Simulation summary

ωB97M-V//r2SCAN+rVV10 gives the etch step (*O)(*Si)(*SiH)SiF + HF(g) → (*O)(*Si)SiF2 + *SiH2 (HF breaking the Si-Si dimer bond; O inserted in one of its back bonds) on Si(100)-(2×1):H with one H on each dimer atom (1.18 nm² cell) (remark: not checked against measurements) a pre-reaction adsorption energy, negative for a bound state of -0.36 eV and a product energy with respect to the separated reactants of -1.99 eV. ωB97M-V//r2SCAN+rVV10 predicts that the reaction O-WF5* + H2O → O-WF4(OH)* + HF (co-reactant's ligand exchange; following O-H* + WF6 → O-WF5* + HF; the grafted W is bonded to one O of the surface) on α-cristobalite SiO2(101) with 4.9 single Si-OH groups per nm² (1.63 nm² cell) (remark: not checked against measurements) has an adsorption energy prior to reaction, negative for binding of -0.68 eV, a reaction energy ΔE, separated reactants → separated products of 0.10 eV, a reaction energy from separated reactants to separated products, best site found of -0.05 eV, a product-complex energy relative to the separated reactants (products adsorbed, not yet desorbed) of 0.18 eV and an energy needed to release the adsorbed product into the gas phase of -0.08 eV.